DFT results

harmonic transition-state theory on rev-vdW-DF2 predicts that the surface reaction SiH4_ad → SiH3_ad + H_ad on Si-terminated MoSi2(112) (tetragonal phase) in the presence of 7.3 coadsorbed O per nm² (in-plane cell area 1.24 nm²) (remark: this method missed its lab check on clean surfaces' barriers; the surface itself rearranges; the layer rearranges into a lower form than its reference; the layer has a lower arrangement that the search missed; counts from the reactant's rearranged layer; may include a further rebuilding of the surface) has a log10(kf/s⁻¹) at 200 °C of 4.6, a log10(kf/s⁻¹) at 300 °C of 5.8, a log10(kf/s⁻¹) at 400 °C of 6.6 and a common logarithm of the rate constant of the back reaction in s⁻¹ per site, at 300 °C and unit coverages of -4.0.
DFT-PBEsol gives Co2YSi2 (space group #139) (after r2SCAN structural relaxation) a vF (Fermi-surface average) of 4.37 ×10⁵ m/s.
RPBE + harmonic transition-state theory on rescaled r²SCAN geometries and vibrations gives F migration by the interstitial mechanism in CoAl (space group Pm-3m) (remark: not checked against measurements; run without spin, though r2SCAN would give the crystal moments; most of the impurity would be trapped at vacancies, so a measured diffusivity would be lower) a log₁₀[D(100 °C)/(m² s⁻¹)] of -8.6, a log₁₀[D(400 °C)/(m² s⁻¹)] of -7.9, a log₁₀[D(800 °C)/(m² s⁻¹)] of -7.5, an activation energy for diffusion from the Arrhenius slope at 400 °C of 0.13 eV and a log10 D0 (D0 in m²/s, T = 400 °C) of -6.9.
r²SCAN ΔSCF predicts that an O atom (neighbours Ga at 1.88 Å (which has 4 O), Ga at 1.93 Å (5 O), Ga at 1.98 Å (5 O)) in amorphous In-Ga-O with In:Ga = 1:1 (non-defective cell, melt-quench realization 2) (remark: not checked against measurements; a learned potential made the glass) has an O 1s chemical shift in binding energy, referenced to the average of all O sites in the defect-free film of 0.63 eV.
r²SCAN+rVV10 predicts that bare Al(111) following chlorine adsorption, 1.2 × 10¹⁴ cm⁻² Cl added (surface area of 0.83 nm² per cell) (remark: this method missed its lab check on level shifts) has a work function of 4.82 eV and a work function change relative to the unmodified surface of 0.63 eV.
DFT-r2SCAN predicts that Cl-for-Ni substitution at the CSL interface of NiAl(110) and 3C-SiC(111) (Si-terminated) (solute coverage 1 atom per 1.16 nm², 10:14 coincidence cell, 10.9° rotation, SiC strained 1.4% and -0.6%) (remark: this method missed its lab check; an idealized interface, with no sites tried inside the SiC; includes a transfer of charge that parted faces wouldn't have) has a Δ(2γ_int) per solute atom in the Rice-Wang model, solute on the SiC fracture surface (negative = embrittling) of -3.20 eV and a change in Griffith work of interfacial separation due to the solute, per unit area, solute on the SiC free surface after cleavage of -0.44 J m⁻².
r²SCAN+rVV10 predicts that the reaction SiH3CH3(g) + H* → SiH2CH3* + H2(g) (exchange with a surface group; the two bonds swap partners) at a surface Ge atom next to Si on H-covered Si(001)-2×1 (2.36 nm² cell) (remark: not checked against measurements; a state may be no true minimum) has a ΔE (separated reactants → adsorbed products, before desorption) of -0.35 eV and an energy required to desorb the gaseous product of 0.02 eV.
scalar-relativistic CCSD(T) predicts that an isolated neutral K–Kr atom pair (state: lowest found, energy reference: free atoms) (remark: not checked against measurements) has a pair potential V(r) at r = 2.6 Å of 0.774 eV, a pair potential V(r) at r = 2.8 Å of 0.403 eV, a pair potential V(r) at r = 3 Å of 0.219 eV, a pair potential V(r) at r = 3.25 Å of 0.113 eV and a pair potential V(r) at r = 3.5 Å of 0.064 eV.
rev-vdW-DF2 gives the reaction Sc(MeCp)2* → Sc(cyclo[C(CH2)CHCHCHCH])(MeCp)* + H* on Al/Sc-terminated Al3Sc(111) a transition-state C–H bond length for the bond being broken of 1.77 Å, an absolute value of the transition-state imaginary frequency, frozen slab of 896 cm^-1, a total net Bader charge of the adsorbed species in the TS geometry of -0.55 e and a change in forward activation energy on including zero-point energy of -0.20 eV.
transition-state theory on optB88-vdW//r²SCAN+rVV10 predicts that bis(cyclopentadienyl)dihydridomolybdenum adsorbed on a full inhibitor layer of bis(dimethylamino)dimethylsilane (bound by SiMe2(NMe2)2 → SiC6H17N2* + ½ H2; 2.0 per nm²) on bare Mo(110) surface (A = 1.54 nm² per cell) (remark: not checked against measurements; with estimated vibrations) has an activation energy for molecular desorption from the Arrhenius equation at 250 °C of 0.73 eV, a base-10 logarithm of the rate constant for desorption of the intact molecule in s⁻¹ at 150 °C of 8.3, a base-10 logarithm of the rate constant for desorption of the intact molecule in s⁻¹ at 250 °C of 10.0 and a base-10 logarithm of the rate constant for desorption of the intact molecule in s⁻¹ at 350 °C of 11.1.
harmonic transition-state theory on RPBE//rev-vdW-DF2 predicts that breakdown of C2H5 already adsorbed on iridium (111) into CH3* and CH2* has a log10(kf/s⁻¹) at 200 °C of -3.0, a log10(kf/s⁻¹) at 300 °C of -0.1, a log10(kf/s⁻¹) at 400 °C of 1.9 and a common logarithm of the rate constant of the back reaction in s⁻¹ per site, at 300 °C and unit coverages of 0.6.
optB86b-vdW on r²SCAN geometries gives interstitial ruthenium in tungsten semicarbide (space group #162) (remark: not checked against measurements) a Ru defect formation energy (reference: elemental bulk Ru) of 4.83 eV.
PBEsol on HSE06 geometries predicts that a magnesium substitutional on gallium in alpha-gallium(III) nitride (charge 0, spin 1/2, about C1 symmetry, nucleus: Ga with 4 N at 1.91 to 1.96 Å, 3.8 Å from the atom with the most spin, mean of 2 alike) (remark: may not be the lowest state of this charge; the cell is far too small for this state; not a gapped ground state in this method) has a ⁶⁹Ga quadrupolar coupling constant CQ of -11.0 MHz and a Voronoi spin population of the atom of 0.000 electrons.
DFT-r2SCAN gives an extra Sr atom in amorphous Si3N4 (charge 0, mean over cells) (remark: not checked against measurements; a learned potential made the glass; the guest binds to a flaw of the glass in some cells; a lower path may be missing) a barrier to diffuse 10 Å from its lowest-energy site of 6.59 eV.
transition-state theory on r²SCAN+rVV10 gives bis(ethylbenzene)molybdenum adsorbed on a-Ta2O5 with a surface OH coverage of 4.7 per nm² (at a gas pressure of 10 Pa, in a 1.27 nm² simulation cell) (remark: not checked against measurements; crowded by its periodic images; one patch of a glass that a learned potential made; the slab has a lower form) a log10 of the equilibrium fractional coverage by the intact molecule at 250 °C, ignoring reactions of -2.0.
PBE0-D3(BJ)//ωB97X-D3(BJ) gives the reactant adduct in the vapor-phase protolysis step AlH(CH3)2 + HCOOH → Al(HCOO)(CH3)2 + H2 (spin singlet) (remark: not checked against measurements) a ΔH(298 K) relative to separated reactants of -110.1 kJ/mol.
rev-vdW-DF2//r²SCAN+rVV10 gives bis(tert-butylimido)bis(dimethylamido)molybdenum adsorbed on amorphous MoO3 with 4.1 OH/nm² (model of the native oxide on Mo) (A = 1.46 nm² per cell) (remark: not checked against measurements; an electron probably moves on adsorption; one patch of a glass that a learned potential made; the adsorbed molecule is an ion) an adsorption energy for molecular (undissociated) adsorption, negative if favourable of -1.24 eV.
DFT-r2SCAN predicts that Sn4AuNi2 (space group #166) (after r2SCAN structural relaxation) has a (ρ₀λ)_a, constant mean free path of 10.5 ×10⁻¹⁶ Ω m², a product of bulk resistivity and electron mean free path for current along c, with constant mean free path of 24.1 ×10⁻¹⁶ Ω m² and a ratio λ/⟨σ⟩ of mean free path to direction-averaged conductivity (constant λ) of 13.0 ×10⁻¹⁶ Ω m².
TASK on r²SCAN geometries gives InAs (F-43m) at 6.25% Se occupancy of the As site (1.1×10²¹ Se atoms per cm³) (neutral dopant repeated periodically, cell clamped at the dopant-free r2SCAN+rVV10 lattice, SO coupling ignored) (remark: not checked against measurements) an electron–dopant scattering potential (rms matrix element × cell volume) for states 1.03 Å⁻¹ apart and 1.19 eV from the band edge of 37 eV Å³.
r²SCAN + a Boltzmann size-effect model predicts that Al3Os2 (space group #139) ((110)-oriented single crystal, current in the (110) plane at 90° to [1-10], completely diffuse boundary scattering at the surfaces) (remark: not checked against measurements; its bulk resistivity comes from a calculation that missed its lab check) has a square-wire resistivity at 295 K and 5 nm linewidth of 142 μΩ-cm, a square-wire resistivity at 295 K and 10 nm linewidth of 88.6 μΩ-cm and a square-wire resistivity at 295 K and 20 nm linewidth of 63.2 μΩ-cm.
PBEsol at r²SCAN's lattice predicts that an aluminum substitutional on silicon adjacent to a carbon substitutional on silicon in beta-silicon nitride (charge 0, C1 symmetry, local vibrational mode: the highest of 3) has a harmonic vibrational wavenumber of 1322 cm^-1.
PBEsol ΔSCF on r²SCAN+rVV10 geometries predicts that a Cl atom (in Cl3HMoS; bonded to Mo; one of 3 alike) of the adsorbed product of the step O-MoCl4* + H2S → O-MoCl3(SH)* + HCl (earlier: MoCl5 binds at O-H and loses Cl as HCl) on OH-terminated α-cristobalite SiO2(101) bearing 4.9 single Si–OH groups per square nanometer (adsorbed at a surface density of 0.61 × 10¹⁴ per cm²) (remark: its lab check passed, but had no case like this; the product may have lower forms) has a Cl 2p3/2 binding energy (referenced to the vacuum level of the adsorbate-free surface, calibrated to one measured line) of 204.86 eV.
rev-vdW-DF2 predicts that SiI4(ads) → SiI3(ads) + I(ads) on NiSi(111) with mixed Ni/Si termination (remark: the saddle is mainly another motion than the bond's breaking) has a transition-state Si–I bond length for the bond being broken of 2.48 Å, an absolute value of the transition-state imaginary frequency, frozen slab of 4 cm^-1, a total net Bader charge of the adsorbed species in the TS geometry of -0.14 e and a change in forward activation energy on including zero-point energy of -0.01 eV.
TASK on r²SCAN+rVV10 geometries gives a tetragonal P4mm KNbO3(001) ferroelectric capacitor with Au(001) electrodes under short-circuit boundary conditions (17 cation planes thick, ending in NbO2, fcc Au strained to fit the film, abrupt single-domain model) (remark: not checked against measurements; sensitive to the k-mesh; carriers spilled into the film in r2SCAN+rVV10, so barriers and fields reflect a pinned band edge, not the interface) a normal component of the electric field within the film (negative if directed against the polarisation) of -0.1 MV/cm.
optB86b-vdW on r²SCAN geometries predicts that interstitial gold in titanium mononitride (space group #225) (remark: not checked against measurements; it pushes an atom of N off its site) has an Au defect formation energy (reference: elemental bulk Au) of 11.94 eV.
collision-limit rate theory on PBE0-D3(BJ)//ωB97X-D3(BJ) predicts that the gas-phase protolysis Cu(Me-amd) + CH3OH → Cu(CH3O) + HMe-amd (HMe-amd: N,N'-dimethylacetamidine, Me-amd: N,N'-dimethylacetamidinate) (remark: the same calculation in ωB97M-V missed its lab check on rates; no saddle was found, and the real rate may be far lower; the pair may be trapped as a complex) has an upper bound on log10(k∞/cm³ molecule⁻¹ s⁻¹) at 100 °C of -16.3, an upper bound on log10(k∞/cm³ molecule⁻¹ s⁻¹) at 200 °C of -14.6, an upper bound on log10(k∞/cm³ molecule⁻¹ s⁻¹) at 300 °C of -13.5 and an upper bound on log10(k∞/cm³ molecule⁻¹ s⁻¹) at 400 °C of -12.7.
RPBE//rev-vdW-DF2 predicts that C2H5 adsorbed on N-terminated ε-TaN(10-11) (remark: the same calculation in rev-vdW-DF2 missed its lab check) has a formation energy relative to CH4(g) and H2(g) of 1.04 eV.
r²SCAN on r²SCAN+rVV10 geometries predicts that a C atom (in C13H17HfO; bonded to H, 2 C and Hf; one of 8 alike) of the adsorbed product of the step O-H* + Hf(MeCp)2Me(OMe) → O-Hf(MeCp)2(OMe)* + CH4 on hydroxylated monoclinic HfO2(-111) surface (2.3 terminal OH/nm², 2.3 bridging OH/nm²) (adsorbed at a surface density of 0.76 × 10¹⁴ per cm²) (remark: the product may have lower forms) has a C Bader charge (ground state) of -0.24 e, a Bader charge on core-ionised C, counting the hole's positive charge of -1.29 e, a ΔN_Bader of the adsorbate (core-hole state minus ground state, overestimates charge transfer) of 0.15 and a spread of the C 1s initial-state shifts across like atoms (highest minus lowest) of 0.30 eV.
r²SCAN+rVV10 gives the reaction Hf-O + HF → Hf-F + H-O of one molecule with one Hf-O bond in Hf2Si2O5N2 (amorphous) (at one 2.23 Å bond taken as typical, where the attacked hafnium bonds to 3 O and 2 N and the departing oxygen to 1 Si and 2 Hf, making angles of 117° and 129° with the bond) (remark: this method missed its lab check on reaction energies; a learned potential made the glass; other bonds change too; the search is unsure in glasses with a metal; the molecule falls apart with no barrier) a ΔrG at 25 °C and gas partial pressures of 1 bar each of 0.50 eV, a ΔrG at 400 °C and gas partial pressures of 1 bar each of 1.11 eV and a ΔrG at 900 °C and gas partial pressures of 1 bar each of 1.90 eV.
r²SCAN+rVV10 gives a single Cu adatom on Ru(0001) with Zr in a quarter of its top layer (remark: not checked against measurements; the added element's arrangement is assumed) a minimum activation energy for surface diffusion by hopping of 0.694 eV.
r²SCAN+rVV10 gives Au6 cluster on Cu(111) (most stable cluster geometry obtained, surface reaction not included) (remark: this method missed its lab check; a larger cell may hold a lower, longer shape) a −E_form per atom of the adsorbed cluster, relative to isolated adatoms (positive = stable) of 0.22 eV, a binding energy of one atom to the rest of the adsorbed cluster, relative to an isolated adatom (positive if bound) of 0.46 eV, a per-atom energy with the bulk metal as zero of 0.14 eV, an E_bind per atom, free-atom reference (positive = stable) of 3.68 eV, an E_frag (4 + 2 atoms, fragments adsorbed) of 0.69 eV and an E_frag (3 + 3 atoms, fragments adsorbed) of 0.54 eV.
scalar-relativistic LDA gives an isolated neutral O–Ca atom pair (state: lowest found, energy reference: free atoms) (remark: not checked against measurements) a pair potential V(r) at r = 0.1 Å of 11701.6 eV, a pair potential V(r) at r = 0.125 Å of 8204.6 eV, a pair potential V(r) at r = 0.15 Å of 6038.5 eV, a pair potential V(r) at r = 0.2 Å of 3542.0 eV, a pair potential V(r) at r = 0.25 Å of 2218.7 eV and a pair potential V(r) at r = 0.3 Å of 1468.6 eV.